Calculated properties

RPBE on rescaled r2SCAN geometries predicts that cleavage through a sheet of Ga on Al sites in the (111) plane of Al [Fm-3m] (3.63 Ga per nm² or 1 per 4 primitive cells of the plane, neutral cell, cut between atomic planes 2.30 Å apart) (remark: not checked against measurements) has a relaxed work of separation W$_{sep}$ (both surfaces combined) of 1.368 J m-2.

PBEsol on rescaled r2SCAN geometries predicts that cleavage through a sheet of Sb on Cu sites in the (111) plane of Cu [Fm-3m] (4.52 Sb per nm² or 1 per 4 primitive cells of the plane, neutral cell, cut between atomic planes 2.06 Å apart) (remark: not checked against measurements) has a relaxed work of separation W$_{sep}$ (both surfaces combined) of 1.899 J m-2.

DFT-PBEsol predicts that cleavage fracture on a (0001) plane decorated with Sc_Co substitutional defects in Co [P6$_{3}$/mmc] (Γ_Sc = 4.78 nm⁻² (1 per 4 primitive 2D cells), cell charge q = 0, cleaved between atomic planes spaced by 1.98 Å) (remark: not checked against measurements) has a relaxed work of separation W$_{sep}$ (both surfaces combined) of 4.01 J m-2.